DFT results

| Formula | Space group | Theory | Bulk modulus K [GPa] | observed |
|---|---|---|---|---|
| CsTlP2S6 | Imm2 | PBEsol | 10 | - |
| Ga2AlIn3S2Se4 | Cm | SevenNet-l3i5+D3(BJ) (machine-learned potential) | 28 | - |
| Ti3HfSi8 | Amm2 | PET-MAD-S 1.6 (machine-learned potential) | 132 | - |
| Ga3CaSr2Ge3H3 | R3 | SevenNet-0+D3(BJ) (machine-learned potential) | 47 | - |
| Pb2CdCl6 | P-31m | PET-OMat-S (machine-learned potential) | 32 | - |
| Co2Fe2Mn | C2/m | PET-OMat-S (machine-learned potential) | 137 | - |
| chalcopyrite CdSiAs2 | I-42d | PBE | 59 | - |
| Ca2Al7GaO14 | P1 | PBE | 110 | - |
| Ni4Rh | Immm | MACE-MPA-0 (machine-learned potential) | 217 | - |
| zinc-blende CdS | F-43m | r2SCAN | 61 | CdS (wurtzite, P63mc): bulk modulus 62.7 GPa |
| PbSn2GeSi8 | Cm | GFN1-xTB (tight binding) | 69 | - |
| In2GaP2Sb | P3m1 | PET-MAD-S 1.6 (machine-learned potential) | 56 | - |
| monteponite (CdO) | - | MACE-MPA-0 (machine-learned potential) | 123 | bulk modulus 140 GPa |
| AlCuK4F8 | C2/m | SevenNet-l3i5 (machine-learned potential) | 32 | - |
| Ga2AlInAs2BiSb | Pm | PET-MAD-S 1.6 (machine-learned potential) | 52 | - |
| AlCuNCl | P3m1 | SevenNet-l3i5+D3(BJ) (machine-learned potential) | 128 | - |